Computed values

We ran HSE06 on ordered Pt$_3$Si$_{0.5}$Ge$_{0.5}$ in I-42m and found that its volume per atom is 15 Å3/atom.

We ran r2SCAN on ordered Zn$_{0.2}$Cd$_{0.8}$Se$_{0.2}$S$_{0.8}$ in P1 and found that its volume per atom is 25 Å3/atom.

When CuAl2Se3I in Cm is calculated with PET-OMat-S+D3(BJ) (machine-learned potential), the volume per atom is 25 Å3/atom.

When ordered Mo$_{0.75}$W$_{0.25}$Rh$_2$ in Cm is calculated with SevenNet-0 (machine-learned potential), the volume per atom is 15 Å3/atom.